Calculated properties

With HSE06 with spin–orbit coupling, we obtain for Sc2Se3 [C2/m] an undoped Seebeck coefficient along the third-best conducting direction at 600 K of 60 μV K⁻¹.
Calculations on the 197Au nuclear gamma resonance (NGR) spectrum of CaAgAuAl2 [Imm2] with r2SCAN yield a Mössbauer quadrupole splitting of gold of -1.86 mm/s, a Vzz(Au) of -17.5 ×10²¹ V/m² and an electric field gradient asymmetry η at the gold nucleus of 0.03.
Calculations on a Rh atom occupying a Hf site in a-HfO2 (site average) with r2SCAN (remark: the same calculation in HSE06 failed its lab check; a learned potential made the glass) yield a charge-state transition level (0/−1) referenced to the VBM of 1.35 eV, a charge-state transition level (−1/−2) referenced to the VBM of 2.53 eV, a charge-state transition level (−2/−3) referenced to the VBM of 3.14 eV and a charge-state transition level (−1/−3) referenced to the VBM of 2.84 eV.
Calculations on CuMnHfSe4 [Imma] with r2SCAN with spin–orbit coupling yield a magnetocrystalline anisotropy constant of 0.15 MJ/m³, a MAE of 0.14 meV per magnetic atom, an anisotropy field of 1.2 T and a magnetic hardness parameter √(K/(μ₀M_s²)) of 1.44.
Calculations on lithium niobate (11-20) [R3c] on top of CaMg2Bi2(10-11) [P-3m1] with r2SCAN+rVV10 yield an ideal work of separation (W_sep) of 0.92 J/m^2.
Calculations on Co3NiAl4 [P4/mmm] with r2SCAN with spin–orbit coupling yield a MAE of 0.0080 meV per magnetic atom.
Calculations on Sr2PtAl7 [P-4m2] with r2SCAN yield a ratio of bulk modulus to shear modulus of 2.86, a transverse acoustic velocity of 2.32 km/s, an average sound velocity of 2.60 km/s and a Debye temperature TD of 280 K.
Calculations on Hf2MnPt9 [P4/mmm] with r2SCAN yield a Vzz(Hf) of -0.95 ×10²¹ V/m², an abs(CQ) for Hf of 77.4 MHz and a maximum hafnium nuclear quadrupole resonance (NQR) frequency of 16.6 MHz.
With HSE06, we obtain for MgCoFeO4 [P4_122] a calculated band gap Eg of 3.52 eV.
Calculations on YAu2Si2 [I4/mmm] with r2SCAN yield a Vzz(Y) of 0.03 ×10²¹ V/m², a Vzz(Au) of -12.2 ×10²¹ V/m², an electric field gradient asymmetry η at the gold nucleus of 0.00, an abs(CQ) for Au of 162 MHz, a maximum gold nuclear quadrupole resonance (NQR) frequency of 80.9 MHz and a Vzz(Si) of -0.09 ×10²¹ V/m².
Calculations on La2Pt4AuGe3 [P-4m2] with r2SCAN yield an abs(CQ) for Au of 149 MHz and a maximum gold nuclear quadrupole resonance (NQR) frequency of 74.7 MHz.
With r2SCAN with spin–orbit coupling, we obtain for hexagonal MnNiGa [P63/mmc] a Mn orbital moment for magnetization along the c axis of 0.012 μB and a local orbital moment on Mn for spin quantisation along the a axis of 0.011 μB.
With r2SCAN, we obtain for La10Sn4O3 [I4/mmm] a lowest-energy plasmon of 8.72 eV and a hyperbolic window width of 0.00 eV.
With r2SCAN, we obtain for the 193Ir Mössbauer spectrum of La2Mg4CoIr [Amm2] a Mössbauer quadrupole splitting of iridium of 5.17 mm/s, a Vzz(Ir) of 29.4 ×10²¹ V/m² and an electric field gradient asymmetry η at the iridium nucleus of 0.95.
Calculations on InCrSe3 [Pnma] with r2SCAN+rVV10 yield a largest spin-wave velocity of 5.0 km/s.
With HSE06, we obtain for a N atom occupying an O site in a-In2O3 (site average) (remark: this method failed its lab check; a learned potential made the glass) a Hubbard correlation energy U_eff of the center with charge 0 of -0.31 eV.
With r2SCAN, we obtain for Cu2BeSiSe4 [I-42m] (remark: signs depend on the cell's orientation) a second harmonic generation (SHG) coefficient d14 of -1.18 pm/V.
Calculations on CsAgRuCl6 [C2] with r2SCAN+rVV10 shifted to the HSE06 gap yield an optical constant n at 589 nm of 1.19.
With r2SCAN, we obtain for BaHfGe2O7 [C2] a Ba a-axis RMS displacement at 298 K of 0.084 Å, a b-axis RMS displacement of Ba at 298 K of 0.077 Å, a u_rms of Ba along c at 298 K of 0.108 Å, a Hf a-axis RMS displacement at 298 K of 0.061 Å, a b-axis RMS displacement of Hf at 298 K of 0.064 Å and a u_rms of Hf along c at 298 K of 0.065 Å.
With r2SCAN with HSE06 band edges, we obtain for a Ni atom occupying a Nb lattice site in fergusonite LuNbO4 [C2/c] (remark: further charges may be stable) a charge-state transition level (+3/+2) referenced to the VBM of 0.10 eV.
Calculations on CuHPO4 [R-3] (T/K = 300) with r2SCAN yield a lattice component of thermal conductivity (κl) of 3.2 W/m-K, a lattice thermal conductivity without isotope scattering of 3.2 W/m-K, a lattice thermal diffusivity (D_lat) of 1.5 mm²/s and a heat-capacity-weighted relative anharmonic linewidth (% of phonon frequency) of 1.7.
Calculations on MgIrGa [I4mm] with r2SCAN yield an abs(CQ) for Ir of 310 MHz and a maximum iridium nuclear quadrupole resonance (NQR) frequency of 155 MHz.
With r2SCAN, we obtain for the interface between NiTi and a-SiO2 (remark: a learned potential made the glass; the effective work function missed its lab check) a W_sep (unrelaxed) of 2.023 J/m^2.
Calculations on 2H-AgGaO2 with r2SCAN with spin–orbit coupling (remark: The undoped crystal's own electrons and holes change the coefficient by 10 μV/K or more up to 10¹⁸ per cm³ at 900 K, and the second set's often at heavier doping and lower temperature too. Those values hang on the gap, and on giving electrons and holes the same relaxation time. r2SCAN usually makes a gap too narrow. HSE06 gives these bands a gap of 2.05 eV) yield a 600 K conductivity-to-relaxation-time ratio (undoped) of 0.00026 ×10¹⁸ per Ω m s.